{"formula": "KNbTe₂(101̄1)", "sg": "P31m, #157", "xc": "r2SCAN+rVV10", "remark": "may be polar", "γ_surf [J m-2]": 0.48}
{"formula": "wurtzite gallium antimonide(101̄2)", "xc": "r2SCAN+rVV10", "remark": "may be polar", "γ_surf [J m-2]": 0.82}
{"formula": "FeTi₂N₃(0 0 1)", "sg": "P2₁/m, #11", "xc": "r²SCAN", "γ_surf [J m-2]": 1.23}
{"formula": "Co₃Be₂Al(112̄2)", "sg": "P3̄m1, #164", "case": "without spin polarization", "xc": "r²SCAN", "γ_surf [J m-2]": 3.06}